Computed values

gas-phase reaction Ge(tBu)Cl3 → GeHCl3 + Me2C=CH2 by transition-state theory on ωB97M-V//PBE0-D3(BJ) (remark: not checked against measurements) -> log10 of the high-pressure-limit unimolecular rate constant k∞ in s⁻¹ at 200 °C -26.8, log10 of the high-pressure-limit unimolecular rate constant k∞ in s⁻¹ at 300 °C -19.8, log10 of the high-pressure-limit unimolecular rate constant k∞ in s⁻¹ at 400 °C -14.8
the gas-phase reaction TiCp(OMe)3 → TiCpH(OMe)2 + HCHO by transition-state theory on PBE0-D3(BJ) (remark: not checked against measurements) -> log10 of the high-pressure-limit unimolecular rate constant k∞ in s⁻¹ at 200 °C -12.3, log10 of the high-pressure-limit unimolecular rate constant k∞ in s⁻¹ at 300 °C -7.9, log10 of the high-pressure-limit unimolecular rate constant k∞ in s⁻¹ at 400 °C -4.8
the gas-phase reaction BH2(NHtBu) → BH2(NH2) + Me2C=CH2 by transition-state theory on r²SCAN-D4//PBE0-D3(BJ) (remark: not checked against measurements) -> log10 of the high-pressure-limit unimolecular rate constant k∞ in s⁻¹ at 200 °C -19.6, log10 of the high-pressure-limit unimolecular rate constant k∞ in s⁻¹ at 300 °C -13.6, log10 of the high-pressure-limit unimolecular rate constant k∞ in s⁻¹ at 400 °C -9.3
gas-phase reaction BMe2(NHiPr) → BMe2(NH2) + propene by transition-state theory on ωB97M-V//PBE0-D3(BJ) (remark: not checked against measurements) -> log10 of the high-pressure-limit unimolecular rate constant k∞ in s⁻¹ at 200 °C -24.9, log10 of the high-pressure-limit unimolecular rate constant k∞ in s⁻¹ at 300 °C -18.1, log10 of the high-pressure-limit unimolecular rate constant k∞ in s⁻¹ at 400 °C -13.3
gas-phase reaction SiF3(NMe2) → SiHF3 + MeN=CH2 by transition-state theory on ωB97M(2)//PBE0-D3(BJ) (remark: not checked against measurements) -> log10 of the high-pressure-limit unimolecular rate constant k∞ in s⁻¹ at 200 °C -23.7, log10 of the high-pressure-limit unimolecular rate constant k∞ in s⁻¹ at 300 °C -17.2, log10 of the high-pressure-limit unimolecular rate constant k∞ in s⁻¹ at 400 °C -12.7
gas-phase reaction Ge(OMe)2 → GeH(OMe) + HCHO by transition-state theory on ωB97M(2)//PBE0-D3(BJ) (remark: not checked against measurements; the saddle lies below the separated products) -> log10 of the high-pressure-limit unimolecular rate constant k∞ in s⁻¹ at 200 °C -6.0, log10 of the high-pressure-limit unimolecular rate constant k∞ in s⁻¹ at 300 °C -2.6, log10 of the high-pressure-limit unimolecular rate constant k∞ in s⁻¹ at 400 °C -0.2
gas-phase reaction V(OEt)4 → VH(OEt)3 + MeCHO by transition-state theory on PBE0-D3(BJ) (remark: not checked against measurements) -> log10 of the high-pressure-limit unimolecular rate constant k∞ in s⁻¹ at 200 °C -9.6, log10 of the high-pressure-limit unimolecular rate constant k∞ in s⁻¹ at 300 °C -5.6, log10 of the high-pressure-limit unimolecular rate constant k∞ in s⁻¹ at 400 °C -2.7
gas-phase reaction GaH2(OiPr) → GaH2(OH) + propene by transition-state theory on PBE0-D3(BJ) (remark: not checked against measurements) -> log10 of the high-pressure-limit unimolecular rate constant k∞ in s⁻¹ at 200 °C -14.1, log10 of the high-pressure-limit unimolecular rate constant k∞ in s⁻¹ at 300 °C -9.2, log10 of the high-pressure-limit unimolecular rate constant k∞ in s⁻¹ at 400 °C -5.7
gas-phase reaction InMe2(NHiPr) → InHMe2 + HN=CMe2 by transition-state theory on PBE0-D3(BJ) (remark: not checked against measurements) -> log10 of the high-pressure-limit unimolecular rate constant k∞ in s⁻¹ at 200 °C -0.3, log10 of the high-pressure-limit unimolecular rate constant k∞ in s⁻¹ at 300 °C 2.1, log10 of the high-pressure-limit unimolecular rate constant k∞ in s⁻¹ at 400 °C 3.8
gas-phase reaction GeMe3(NHMe) → GeHMe3 + HN=CH2 by transition-state theory on r²SCAN-D4//PBE0-D3(BJ) (remark: not checked against measurements) -> log10 of the high-pressure-limit unimolecular rate constant k∞ in s⁻¹ at 200 °C -20.8, log10 of the high-pressure-limit unimolecular rate constant k∞ in s⁻¹ at 300 °C -14.9, log10 of the high-pressure-limit unimolecular rate constant k∞ in s⁻¹ at 400 °C -10.8
the gas-phase reaction W(NEt2)6 → WH(NEt2)5 + EtN=CHMe by transition-state theory on ωB97M(2)//PBE0-D3(BJ) (remark: not checked against measurements) -> log10 of the high-pressure-limit unimolecular rate constant k∞ in s⁻¹ at 200 °C -13.0, log10 of the high-pressure-limit unimolecular rate constant k∞ in s⁻¹ at 300 °C -8.4, log10 of the high-pressure-limit unimolecular rate constant k∞ in s⁻¹ at 400 °C -5.1
gas-phase reaction GeH3(tBu) → GeH2 + isobutane by transition-state theory on ωB97M(2)//PBE0-D3(BJ) (remark: not checked against measurements) -> log10 of the high-pressure-limit unimolecular rate constant k∞ in s⁻¹ at 200 °C -13.9, log10 of the high-pressure-limit unimolecular rate constant k∞ in s⁻¹ at 300 °C -9.1, log10 of the high-pressure-limit unimolecular rate constant k∞ in s⁻¹ at 400 °C -5.6
gas-phase reaction TiCp2(NMe2)2 → TiCp2H(NMe2) + MeN=CH2 by transition-state theory on ωB97M(2)//PBE0-D3(BJ) (remark: not checked against measurements) -> log10 of the high-pressure-limit unimolecular rate constant k∞ in s⁻¹ at 200 °C -10.0, log10 of the high-pressure-limit unimolecular rate constant k∞ in s⁻¹ at 300 °C -6.0, log10 of the high-pressure-limit unimolecular rate constant k∞ in s⁻¹ at 400 °C -3.3
gas-phase reaction TiH(NMe2)3 → Ti(NMe2)2 + HNMe2 by transition-state theory on CCSD(T)//PBE0-D3(BJ) (remark: not checked against measurements; the saddle lies below the separated products; the products need a change of spin) -> log10 of the high-pressure-limit unimolecular rate constant k∞ in s⁻¹ at 200 °C -10.8, log10 of the high-pressure-limit unimolecular rate constant k∞ in s⁻¹ at 300 °C -5.6, log10 of the high-pressure-limit unimolecular rate constant k∞ in s⁻¹ at 400 °C -2.3
the gas-phase reaction AsH2(OtBu) → AsH + tBuOH by transition-state theory on ωB97M(2)//PBE0-D3(BJ) (remark: not checked against measurements; the products need a change of spin) -> log10 of the high-pressure-limit unimolecular rate constant k∞ in s⁻¹ at 200 °C -9.5, log10 of the high-pressure-limit unimolecular rate constant k∞ in s⁻¹ at 300 °C -5.5, log10 of the high-pressure-limit unimolecular rate constant k∞ in s⁻¹ at 400 °C -2.7
gas-phase reaction BMe2(NHEt) → BHMe2 + HN=CHMe by transition-state theory on ωB97M(2)//PBE0-D3(BJ) (remark: not checked against measurements) -> log10 of the high-pressure-limit unimolecular rate constant k∞ in s⁻¹ at 200 °C -13.3, log10 of the high-pressure-limit unimolecular rate constant k∞ in s⁻¹ at 300 °C -8.7, log10 of the high-pressure-limit unimolecular rate constant k∞ in s⁻¹ at 400 °C -5.5
the gas-phase reaction Si(OMe)3(OtBu) → Si(OH)(OMe)3 + Me2C=CH2 by transition-state theory on CCSD(T)//PBE0-D3(BJ) (remark: not checked against measurements) -> log10 of the high-pressure-limit unimolecular rate constant k∞ in s⁻¹ at 200 °C -12.5, log10 of the high-pressure-limit unimolecular rate constant k∞ in s⁻¹ at 300 °C -7.9, log10 of the high-pressure-limit unimolecular rate constant k∞ in s⁻¹ at 400 °C -4.6
gas-phase reaction ZnMe(nBu) → ZnHMe + C4H8, C4H8: 1-butene by transition-state theory on CCSD(T)//PBE0-D3(BJ) (remark: not checked against measurements) -> log10 of the high-pressure-limit unimolecular rate constant k∞ in s⁻¹ at 200 °C -7.4, log10 of the high-pressure-limit unimolecular rate constant k∞ in s⁻¹ at 300 °C -3.9, log10 of the high-pressure-limit unimolecular rate constant k∞ in s⁻¹ at 400 °C -1.3
gas-phase reaction AsH2Et → AsH + C2H6 by transition-state theory on PBE0-D3(BJ) (remark: not checked against measurements; the products need a change of spin) -> log10 of the high-pressure-limit unimolecular rate constant k∞ in s⁻¹ at 200 °C -8.6, log10 of the high-pressure-limit unimolecular rate constant k∞ in s⁻¹ at 300 °C -4.7, log10 of the high-pressure-limit unimolecular rate constant k∞ in s⁻¹ at 400 °C -2.0
gas-phase reaction SiF3(NHEt) → SiHF3 + HN=CHMe by transition-state theory on PBE0-D3(BJ) (remark: not checked against measurements) -> log10 of the high-pressure-limit unimolecular rate constant k∞ in s⁻¹ at 200 °C -20.1, log10 of the high-pressure-limit unimolecular rate constant k∞ in s⁻¹ at 300 °C -14.4, log10 of the high-pressure-limit unimolecular rate constant k∞ in s⁻¹ at 400 °C -10.3
gas-phase reaction W(NtBu)2(OiPr)2 → W(NtBu)2(OH)(OiPr) + propene by transition-state theory on ωB97M-V//PBE0-D3(BJ) (remark: not checked against measurements) -> log10 of the high-pressure-limit unimolecular rate constant k∞ in s⁻¹ at 200 °C -13.5, log10 of the high-pressure-limit unimolecular rate constant k∞ in s⁻¹ at 300 °C -8.7, log10 of the high-pressure-limit unimolecular rate constant k∞ in s⁻¹ at 400 °C -5.3
gas-phase reaction Be(OEt)2 → Be(OH)(OEt) + C2H4 by transition-state theory on r²SCAN-D4//PBE0-D3(BJ) (remark: not checked against measurements) -> log10 of the high-pressure-limit unimolecular rate constant k∞ in s⁻¹ at 200 °C -14.7, log10 of the high-pressure-limit unimolecular rate constant k∞ in s⁻¹ at 300 °C -9.7, log10 of the high-pressure-limit unimolecular rate constant k∞ in s⁻¹ at 400 °C -6.2
gas-phase reaction Bi(OiPr)3 → Bi(OH)(OiPr)2 + propene by transition-state theory on CCSD(T)//PBE0-D3(BJ) (remark: not checked against measurements) -> log10 of the high-pressure-limit unimolecular rate constant k∞ in s⁻¹ at 200 °C -13.5, log10 of the high-pressure-limit unimolecular rate constant k∞ in s⁻¹ at 300 °C -8.7, log10 of the high-pressure-limit unimolecular rate constant k∞ in s⁻¹ at 400 °C -5.2
gas-phase reaction BiH2(OEt) → BiH + EtOH by transition-state theory on r²SCAN-D4//PBE0-D3(BJ) (remark: not checked against measurements; the products need a change of spin) -> log10 of the high-pressure-limit unimolecular rate constant k∞ in s⁻¹ at 200 °C -2.2, log10 of the high-pressure-limit unimolecular rate constant k∞ in s⁻¹ at 300 °C 0.6, log10 of the high-pressure-limit unimolecular rate constant k∞ in s⁻¹ at 400 °C 2.5
gas-phase reaction BiH2(NEtMe) → BiH + HNEtMe by transition-state theory on PBE0-D3(BJ) (remark: not checked against measurements; the products need a change of spin) -> log10 of the high-pressure-limit unimolecular rate constant k∞ in s⁻¹ at 200 °C -1.1, log10 of the high-pressure-limit unimolecular rate constant k∞ in s⁻¹ at 300 °C 1.4, log10 of the high-pressure-limit unimolecular rate constant k∞ in s⁻¹ at 400 °C 3.2
gas-phase reaction TiCl3(NEt2) → TiCl3(NHEt) + C2H4 by transition-state theory on CCSD(T)//PBE0-D3(BJ) (remark: not checked against measurements) -> log10 of the high-pressure-limit unimolecular rate constant k∞ in s⁻¹ at 200 °C -18.7, log10 of the high-pressure-limit unimolecular rate constant k∞ in s⁻¹ at 300 °C -13.0, log10 of the high-pressure-limit unimolecular rate constant k∞ in s⁻¹ at 400 °C -9.0
gas-phase reaction GeCl3(OEt) → GeHCl3 + MeCHO by transition-state theory on ωB97M(2)//PBE0-D3(BJ) (remark: not checked against measurements) -> log10 of the high-pressure-limit unimolecular rate constant k∞ in s⁻¹ at 200 °C -17.8, log10 of the high-pressure-limit unimolecular rate constant k∞ in s⁻¹ at 300 °C -12.2, log10 of the high-pressure-limit unimolecular rate constant k∞ in s⁻¹ at 400 °C -8.3
gas-phase reaction Si(vinyl)(NMe2)3 → SiH(NMe2)3 + C2H2 by transition-state theory on ωB97M(2)//PBE0-D3(BJ) (remark: not checked against measurements) -> log10 of the high-pressure-limit unimolecular rate constant k∞ in s⁻¹ at 200 °C -27.5, log10 of the high-pressure-limit unimolecular rate constant k∞ in s⁻¹ at 300 °C -20.3, log10 of the high-pressure-limit unimolecular rate constant k∞ in s⁻¹ at 400 °C -15.2
the gas-phase reaction SnH3(iBu) → SnH4 + Me2C=CH2 by transition-state theory on r²SCAN-D4//PBE0-D3(BJ) (remark: not checked against measurements) -> log10 of the high-pressure-limit unimolecular rate constant k∞ in s⁻¹ at 200 °C -19.3, log10 of the high-pressure-limit unimolecular rate constant k∞ in s⁻¹ at 300 °C -13.6, log10 of the high-pressure-limit unimolecular rate constant k∞ in s⁻¹ at 400 °C -9.6
gas-phase reaction SiMe3(OMe) → SiHMe3 + HCHO by transition-state theory on ωB97M(2)//PBE0-D3(BJ) (remark: not checked against measurements) -> log10 of the high-pressure-limit unimolecular rate constant k∞ in s⁻¹ at 200 °C -22.5, log10 of the high-pressure-limit unimolecular rate constant k∞ in s⁻¹ at 300 °C -16.4, log10 of the high-pressure-limit unimolecular rate constant k∞ in s⁻¹ at 400 °C -12.0
gas-phase reaction Nb(NtBu)(OiPr)3 → Nb(NtBu)(OH)(OiPr)2 + propene by transition-state theory on ωB97M(2)//PBE0-D3(BJ) (remark: not checked against measurements) -> log10 of the high-pressure-limit unimolecular rate constant k∞ in s⁻¹ at 200 °C -14.9, log10 of the high-pressure-limit unimolecular rate constant k∞ in s⁻¹ at 300 °C -9.8, log10 of the high-pressure-limit unimolecular rate constant k∞ in s⁻¹ at 400 °C -6.2
gas-phase reaction SeH(OiPr) → SeH(OH) + propene by transition-state theory on PBE0-D3(BJ) (remark: not checked against measurements) -> log10 of the high-pressure-limit unimolecular rate constant k∞ in s⁻¹ at 200 °C -11.1, log10 of the high-pressure-limit unimolecular rate constant k∞ in s⁻¹ at 300 °C -6.8, log10 of the high-pressure-limit unimolecular rate constant k∞ in s⁻¹ at 400 °C -3.7